formula	system	functional	remark	NQCC C_Q for ¹⁷O [MHz]	EFG asymmetry parameter η
amorphous InGaZnO4 (cooled at 270 K/ps)	O atom (bonded to 2 In and 1 Ga; 3.44 Å from the defect) at an O vacancy (charge 0; the missing O was bonded to 2 In and 1 Ga; nearest metals In at 1.7 Å, In at 2.1 Å, Ga at 2.4 Å, Ga at 3.1 Å and Ga at 3.4 Å)	r2SCAN	such values missed their lab check; a learned potential made the glass; the structure isn't a minimum in HSE06	5.79	0.52